| Formula | Space group | Functional | Average volume per atom [Å^3/atom] |
|---|---|---|---|
| Mg2TiSiO6 | R3 | SevenNet-0 (machine-learned potential) | 10 |